DFT results

According to DD-PBE0 on HSE06 geometries, Ge on Al's site next to Zn on Al's site in wurtzite AlN in P63mc (charge -1, spin 1/2, about C1 symmetry, nucleus: N with 3 Al at 1.87 to 1.89 Å and 1 Ge at 1.99 Å, 1.99 Å from the atom with the most spin) (remark: this charge is never the stable one) has an isotropic ¹⁴N hfcc of 76.7 MHz, a nitrogen-14 anisotropic hyperfine parameter (A∥ − a)/2 of 6.54 MHz, a CQ(¹⁴N) of 1.40 MHz and an integrated spin magnetization in the atom's Voronoi volume of 0.149 electrons.

At the HSE06 level, the Fe_Ga–Nᵢ complex in GaN (gallium nitride) (charge +2, spin 2, about C1 symmetry, nucleus: N with 1 Fe at 1.93 Å and 3 Ga at 1.96 Å, 1.93 Å from the atom with the most spin) (remark: may be spin-contaminated) shows an isotropic ¹⁴N hfcc of 5.14 MHz, a nitrogen-14 anisotropic hyperfine parameter (A∥ − a)/2 of 1.15 MHz, a CQ(¹⁴N) of -0.72 MHz, a ηQ of 0.28, an integrated spin magnetization in the atom's Voronoi volume of 0.182 electrons and an atomic s spin population ρs (PAW sphere) of 0.008 electrons.

According to PBEsol on HSE06 geometries, the Vac_B–Hᵢ complex in BN in F4̄3m, cubic (charge 0, spin 1, about C3v symmetry, nucleus: N with 4 B at 1.56 to 1.58 Å, 2.46 Å from the atom with the most spin, mean of 6 alike) has an isotropic ¹⁴N hfcc of 2.50 MHz, a nitrogen-14 anisotropic hyperfine parameter (A∥ − a)/2 of 1.31 MHz, a CQ(¹⁴N) of 0.23 MHz and an integrated spin magnetization in the atom's Voronoi volume of 0.042 electrons.